DFT results

ordered Ta0.75Nb0.25Cr2 in P-4m2 was studied in DFT-PBEsol, where its electronic density of states near the Fermi level (within about 0.4 eV) equals 1.072 states/eV per atom. MoRhPt2Al4 in P4mm was studied in r²SCAN+SOC, where its V/N equals 14.2 Å3/atom. Within revPBE0, InAl2GaBAs5 in Cm is found to have a computed band gap of 2.12 eV. Within GLLB-SC, BaSr3Mg2As4 in Cm (uniaxial [001] strain of +0.75%) is found to have a computed minimum direct band gap of 2.376 eV. Hf3NbCN3 in Pm-3m was studied in DFT (LDA), where its V/N equals 11.1 Å3/atom. Within DFT-HSE06, BaPt2Cu2 in I4/mmm is found to have an E_f of -0.35 eV atom⁻¹. Within DFT-PBEsol, Ga3B2As5 in R3m is found to have an E_f of -0.01 eV atom⁻¹. Within DFT-r2SCAN, Gd2BiO2 in I4/mmm (+0.5% uniaxial strain along [001]) is found to have a frequency of the lowest Γ-point optical mode (negative values denote imaginary frequencies) of 54.14 cm⁻¹.